DFT results

PBEsol predicts that In3Ga3As4Sb2 (P1) has a unit-cell parameter a of 4.266 angstrom, a b-axis lattice constant of 7.383 angstrom and a cell length c of 11.26 angstrom.
PBE+D3(BJ) gives HfZrTaSe6 (Cm) a unit-cell parameter a of 18.83 angstrom, a b-axis lattice constant of 3.614 angstrom, a cell length c of 6.066 angstrom, a ρ of 7.436 g/cm^3, an average nearest-neighbor distance ⟨d_NN⟩ of 2.628 angstrom and a conventional-cell β of 90.01 deg.